Compound; Case; Theory; Remark; Result
layered hexagonal (held flat) ZnO with Mg on 66.7% of the cation sites; clamped to the wurtzite phase's (0001) plane at +2% biaxial strain, one quasi-random Mg32Zn16O48 cell; r²SCAN+rVV10; -; "average Bader charge per Mg atom 1.74 e; average Bader charge per Zn atom 1.29 e; average Bader charge per O atom -1.59 e"
polar orthorhombic (Pca21) Hf0.5Zr0.5O2 with Mg on 6.25% of the cation sites and compensating vacancies on 3.12% of the O sites; (001) film at +2% biaxial strain, one quasi-random Hf15Zr15Mg2O62 cell; r²SCAN+rVV10; -; "average Bader charge per Mg atom 1.77 e; average Bader charge per Hf atom 2.73 e; average Bader charge per Zr atom 2.69 e; average Bader charge per O atom -1.37 e"
polar orthorhombic (Pca21) HfO2 with Mg on 3.12% of the cation sites and compensating vacancies on 1.56% of the O sites; (111) film at +3% biaxial strain, one quasi-random Hf31MgO63 cell; r²SCAN+rVV10; -; "average Bader charge per Mg atom 1.77 e; average Bader charge per Hf atom 2.73 e; average Bader charge per O atom -1.37 e"
Mg-doped antipolar orthorhombic Pbca ZrO2 with 3.12% Mg on the cation sites and 1.56% charge-compensating O vacancies on the O sites; clamped to the polar phase's (001) plane at 0% biaxial strain, in its own lowest orientation, one quasi-random Zr31MgO63 cell; r²SCAN+rVV10; -; "average Bader charge per Mg atom 1.77 e; average Bader charge per Zr atom 2.69 e; average Bader charge per O atom -1.35 e"
Mg-doped, O-deficient tetragonal Hf0.5Zr0.5O2 (P42/nmc) with Mg on 3.12% of cation sites and compensating vacancies on 1.56% of O sites; clamped to the polar phase's (111) plane at -1% biaxial strain, in its own lowest orientation, one quasi-random Zr16Hf15MgO63 cell; r²SCAN+rVV10; the tetragonal cell is distorted, and is tetragonal only on average; "average Bader charge per Mg atom 1.77 e; average Bader charge per Hf atom 2.73 e; average Bader charge per Zr atom 2.70 e; average Bader charge per O atom -1.36 e"
layered hexagonal polymorph of ZnO (kept unbuckled) with magnesium on 50% of all metal sites (those of one basal plane filled before the adjacent plane is started); stress-free, Zn24Mg24O48 cell; r²SCAN+rVV10; -; "average Bader charge per Mg atom 1.74 e; average Bader charge per Zn atom 1.30 e; average Bader charge per O atom -1.52 e"